First-principles data

r2SCAN ΔSCF on r2SCAN+rVV10 geometries run on monoclinic ZrO2(001) hydroxylated to 7.5 bridged OH groups/nm², Cl atom (in Cl3Hf; bonded to Hf, and to Zr of the surface; accepting an H bond from O) of the adsorbed product of the step O-H* + HfCl4 → O-HfCl3* + HCl, coverage 0.93 per nm² (remark: its lab check passed, but had no case like this; the product may have lower forms) finished: E_B(Cl 2p3/2) (adsorbate-free surface E_vac = 0, calibrated to one experimental line) = 204.01 eV
r2SCAN + Boltzmann transport with a constant mean free path run on Ga4Cr (Im-3m, no. 229), r2SCAN structure (remark: this method missed its lab check; the mean Hall coefficient's sign depends on the scattering that is assumed; may not be converged) finished: ordinary Hall coefficient for ω_cτ ≪ 1 at 295 K (R_H < 0 for electrons) = 51.2 ×10⁻¹⁰ m³/C
RPBE at r2SCAN's lattice run on alpha-Al2O3, pair made of a vacancy on the aluminum sublattice and carbon replacing aluminum, charge -3, C3 symmetry, local vibrational mode: the highest of 2, 2-fold degenerate (remark: its lab check passed, but had no case like this) finished: harmonic wavenumber = 1123 cm^-1
DFT (r2SCAN) run on zinc blende AlAs, antimony replacing aluminum, neutral finished: isotropic on-site force constant of Sb = 8.3 eV/Å²